Simulation summary

Ti2CrMo3 in R-3m; PBEsol+DMFT; maximum PM-phase persistent d-shell moment: 0.191 μ_B; largest instantaneous d-shell magnetic moment: 2.008 μ_B; quasiparticle mass enhancement 1/Z: 1.172